DFT results

compound, symmetry, system, theory, remark, result
Mg3TaN3, Cmcm, "+2% biaxial strain in the (100) plane, other dimensions held", r2SCAN, -, frequency of the lowest Γ-point optical mode (negative values denote imaginary frequencies) 64.49 cm^-1
Heusler ZrPd2Al, Fm-3m, "+3% biaxial strain in the (001) plane, other dimensions held", PBEsol, -, frequency of the lowest Γ-point optical mode (negative values denote imaginary frequencies) 41.22 cm^-1
YAgIn5, P4/mmm, -, PET-OMAD-S (machine-learned potential), -, frequency of the lowest Γ-point optical mode (negative values denote imaginary frequencies) 52.75 cm^-1
In3AlSb4, R3m, -, PBEsol, -, frequency of the lowest Γ-point optical mode (negative values denote imaginary frequencies) 28.13 cm^-1
BaMg2Cu2, I4/mmm, -, PET-OMat-S (machine-learned potential), -, frequency of the lowest Γ-point optical mode (negative values denote imaginary frequencies) 90.66 cm^-1
ZrTi2Pt3Si3, P3m1, +2% biaxial strain in the (0001) plane, r2SCAN, -, frequency of the lowest Γ-point optical mode (negative values denote imaginary frequencies) 72.78 cm^-1; ⟨ε_∞⟩ 16.30; long-wavelength index of refraction (isotropic average) 4.037
Ga4AlPAs4, R3m, -2.25% biaxial strain in the (0001) plane, PET-OMat-S+D3(BJ) (machine-learned potential), -, frequency of the lowest Γ-point optical mode (negative values denote imaginary frequencies) 41.43 cm^-1
KBaSrO6I, R3, -, r2SCAN, -, frequency of the lowest Γ-point optical mode (negative values denote imaginary frequencies) 84.06 cm^-1; ⟨ε_∞⟩ 2.920; long-wavelength index of refraction (isotropic average) 1.709; refractive index difference n_e − n_o -0.057
BeLi2Br4, I-42m, -, PBEsol, -, frequency of the lowest Γ-point optical mode (negative values denote imaginary frequencies) 41.83 cm^-1; ⟨ε_∞⟩ 2.952; long-wavelength index of refraction (isotropic average) 1.718; refractive index difference n_e − n_o 0.010
GaBiO4, Cmmm, -, LDA, doubtful, frequency of the lowest Γ-point optical mode (negative values denote imaginary frequencies) 79.40 cm^-1
CdI2-type TiTe2, -, +4.5% shear strain between [1-100] and [11-20], LDA, -, frequency of the lowest Γ-point optical mode (negative values denote imaginary frequencies) 102.2 cm^-1
GaAl4As3P2, R3m, -, PBEsol, -, "frequency of the lowest Γ-point optical mode (negative values denote imaginary frequencies) 52.60 cm^-1; direction-averaged lattice contribution to the thermal conductivity at room temperature 36.91 W m-1 K-1; κ_L (⊥ c, 300 K) 42.48 W m-1 K-1; isotopically pure lattice thermal conductivity κ_pure at room temperature, averaged over x, y and z 37.18 W m-1 K-1"
BeHgZnSe3, Imm2, on the lattice of BeHgZnS3, r2SCAN, -, frequency of the lowest Γ-point optical mode (negative values denote imaginary frequencies) -26.83 cm^-1
K5CuO4, C2/m, -, r2SCAN+D3(BJ), -, frequency of the lowest Γ-point optical mode (negative values denote imaginary frequencies) -47.69 cm^-1; ⟨ε_∞⟩ 3.397; long-wavelength index of refraction (isotropic average) 1.843
brownmillerite Sr2In2O5, Ima2, +2% uniaxial strain along [001], PBEsol, -, frequency of the lowest Γ-point optical mode (negative values denote imaginary frequencies) 68.80 cm^-1
Pt2AgAu, P2/m, "+2% biaxial strain in the (001) plane, other dimensions held", HSE06, -, frequency of the lowest Γ-point optical mode (negative values denote imaginary frequencies) 63.88 cm^-1
SrCdO2, P3121, -, PBEsol, -, frequency of the lowest Γ-point optical mode (negative values denote imaginary frequencies) 23.52 cm^-1; ⟨ε_∞⟩ 4.424; long-wavelength index of refraction (isotropic average) 2.103
GeSe2, I41/amd, -, PBEsol, -, frequency of the lowest Γ-point optical mode (negative values denote imaginary frequencies) -26.29 cm^-1
CrNi3Zn2, P4/mmm, on the lattice of MoNi3Zn2, HSE06, -, frequency of the lowest Γ-point optical mode (negative values denote imaginary frequencies) 98.09 cm^-1
CsN3, P4/mmm, -, SevenNet-l3i5+D3(BJ) (machine-learned potential), -, frequency of the lowest Γ-point optical mode (negative values denote imaginary frequencies) 75.14 cm^-1
KAgZn3O4, Cm, "+2.4% biaxial strain in the (010) plane, other dimensions held", PBEsol, -, frequency of the lowest Γ-point optical mode (negative values denote imaginary frequencies) -73.00 cm^-1
TeAsBr, P3m1, on the lattice of TeAsCl, BEEF-vdW, -, frequency of the lowest Γ-point optical mode (negative values denote imaginary frequencies) 70.88 cm^-1
Pt4Pd3Si, I4/mmm, +3.38% shear strain between [110] and [001], r2SCAN, -, frequency of the lowest Γ-point optical mode (negative values denote imaginary frequencies) 68.66 cm^-1
ZrTa2MoSi2, Cm, -, PBEsol, -, frequency of the lowest Γ-point optical mode (negative values denote imaginary frequencies) 107.8 cm^-1; total EPC strength λ 0.353; 300 K electron mean free path 4.218 nm